Mg2SiO4 (space group Fddd), (001) surface, 10.8 Å film / HSE06 / calculated bandgap energy: 5.07 eV [experiment: bulk Mg2SiO4 (forsterite, Pnma): band gap = 8.8 eV (298 K, approximate value)]
CaPt2B2C (space group #139), neutral carbon vacancy (V_C), 30-atom supercell, referenced to the pure elements / PET-OMat-S (machine-learned potential) / formation energy E_f: 1.22 eV
SrCa2Zn2Ga2 (space group #166), (11-20) surface, 6.7 Å thick / HSE06 / calculated bandgap energy: 0.00 eV
GaS2 (space group P-1), sheet, 1 layer / HISS / calculated bandgap energy: 2.77 eV
RuFeSi (space group #63) / PET-OMat-S (machine-learned potential) / heat of formation: -0.35 eV/atom
La3Al3Si (space group #44), (010) surface, 11.0 Å thick / r2SCAN / specific surface energy: 1.18 J m⁻²
CdAl4Sb4S (space group R3m), (11-20) surface, 6.5 Å film / mBEEF (remark: doubtful: it includes the strain energy of another functional's geometry) / specific surface energy: 0.62 J m⁻²
Ag4Zn2Ga5 (space group C2/m) / PET-OMAD-S (machine-learned potential) / min. optical phonon freq. at Γ (imag. as negative): 41.99 cm-1
Ni3In (space group Pm-3m), Sn substituting for Ni, 1 in 24 / r2SCAN (remark: doubtful) / net μ_spin per cell: 3.57 Bohr magnetons
Cd5S3Se2 (space group #5), copper-for-cadmium substitution (Cu_Cd) (site 1 of 3), 1 out of 15 / r2SCAN / ΔE_sub: 1.76 eV
Rb2NaAs (space group #194), (11-20) surface, 10.8 Å thick / HSE06 / specific surface energy: 0.27 J m⁻²
NaLiNb2Se4 (space group #164), (10-10) surface, 15.1 Å thick / r2SCAN / mean nearest-neighbour distance: 2.636 Å / height difference between the highest and lowest nuclei in the film: 14.58 Å / minimum distance between any two atoms: 2.509 Å
GaB2P3 (space group P3m1), Zn substituting for Ga (site 1 of 2), 1 in 8 / PBEsol / N(E) within ~0.4 eV of E_F: 0.086 states/eV per atom
MgPb3S4 (space group #166), neutral lead vacancy (V_Pb) (site 2 of 2), 32-atom host supercell / r2SCAN / average outward breathing displacement of the defect's nearest neighbours: 0.083 Å / greatest distance moved by any host atom: 0.085 Å
RbTl2InBr4 (space group P2/m), neutral In vacancy, 32-atom cell, from the pure elements / PET-OMat-S (machine-learned potential) / formation energy E_f: 0.75 eV
B20 NiSi (space group #198), tin-for-silicon substitution (Sn_Si), with 6.25% tin / vdW-DF3-opt2 / N(E) within ~0.4 eV of E_F: 0.370 states/eV per atom
RbKAuAs (space group #40), cadmium-for-gold substitution (Cd_Au), 1 out of 8 / r²SCAN+rVV10 (remark: doubtful) / net μ_spin per cell: 0.250 Bohr magnetons / largest atomic spin magnetic moment: 0.013 Bohr magnetons
Y2Zn4GaAl3 (space group #115), neutral yttrium vacancy (V_Y), 30-atom host supercell / MVS / N(E) within ~0.4 eV of E_F: 0.290 states/eV per atom
Y7Ga3N2 (space group #10), tin-for-gallium substitution (Sn_Ga) (16-fold site), 1 out of 6 / HSE06 / N(E) within ~0.4 eV of E_F: 0.322 states/eV per atom
HfCo2Ga (space group #225), neutral hafnium-on-gallium antisite defect (Hf_Ga), 32-atom host supercell / OFR2 / N(E) within ~0.4 eV of E_F: 0.387 states/eV per atom / spin polarization near E_F: 72.72 % / net μ_spin per cell: 9 Bohr magnetons / largest atomic spin magnetic moment: 0.718 Bohr magnetons
MoPtNi4 (space group F-43m), Zn substituting for Ni, 1 in 16 / PET-OMat-S (machine-learned potential) / ΔE_sub: -0.10 eV
MgZnSe2 (space group #33), (110) surface, 10.7 Å thick / HSE06 / calculated lowest direct band-gap energy E_dir: 2.888 eV
Zr2NiGe2 (space group C2/m), (010) surface, 7.9 Å film / r2SCAN / vacuum work function: 4.17 eV
Cs2AgCuO4 (space group #38), neutral copper vacancy (V_Cu), 32-atom host supercell / r2SCAN / average outward breathing displacement of the defect's nearest neighbours: 0.173 Å / greatest distance moved by any host atom: 0.241 Å
LaIr2Ga2 (space group #139), germanium-for-gallium substitution (Ge_Ga), 1 out of 10 / r²SCAN+SOC / N(E) within ~0.4 eV of E_F: 0.428 states/eV per atom
AgCuF6 (space group R-3) / mTASK / largest atomic spin magnetic moment: 1.015 Bohr magnetons
Hf4ZrSe8Te2, isolated sheet / r2SCAN / calculated widest DOS gap near the Fermi level E_F: 0.211 eV / calculated HOMO-LUMO gap: 0.211 eV
HCuOF (space group P21/c), Ag substituting for Cu, 1 in 8 / HSE06 / cell parameter a: 5.109 Å / lattice parameter b: 6.509 Å / c-axis length: 5.409 Å / average nearest-neighbor distance at the 4-coordinate dopant site: 2.133 Å / relative change in volume per atom: 2.786 %
V3Ni4Si4 (space group #71), neutral vanadium vacancy (Vac_V) (6-fold site), 33-atom supercell, referenced to the pure elements / MACE-MPA-0 (machine-learned potential) / formation energy E_f: 1.70 eV
Ca2GaGeAs (space group #11), (010) surface, 8.3 Å thick / r²SCAN+D3(BJ) / E_vac − E_CBM: 3.60 eV
Fe5Al6 (space group #12), chromium-for-iron substitution (Cr_Fe) (8-fold site), 1 out of 15 / vdW-DF2 / ΔE_sub: 1.08 eV
Au7AgIn6Sn2 (space group #25), neutral gold-on-indium antisite defect (Au_In) (site 4 of 4), 32-atom host supercell / optB88-vdW / N(E) within ~0.4 eV of E_F: 0.332 states/eV per atom